First-principles data

N adatom on Ir(211) precovered with 9.1 NH per nm², supercell area of 1.09 nm² / rev-vdW-DF2 / net Bader charge on the adsorbate: -0.75 e / work function change on adsorption: 0.34 eV / highest harmonic wavenumber of the adsorbate: 555 cm-1
Rh(acac)(CO)2 adsorbed on Rh(211) precovered with 11.2 B per nm², 1.78 nm² cell, acac: acetylacetonate / rev-vdW-DF2 (remark: the surface itself rearranges) / net Bader charge on the adsorbate: -0.36 e / work function change on adsorption: -0.25 eV / highest harmonic wavenumber of the adsorbate: 3046 cm-1